Q: What does r²SCAN on r²SCAN+rVV10 geometries give for a surface Zn atom (bonded to 3 O, and to Cl of the adsorbate; level with the adsorbate-free surface's top heavy atom; one of 2 alike) beside intact adsorbed HfCl4 on bare wurtzite ZnO(10-10) (coverage 0.75 per nm²)?
A: The Bader charge of Zn (ground state) is 1.25 e and the Bader charge of Zn (with the core hole, counting its charge) is 1.83 e.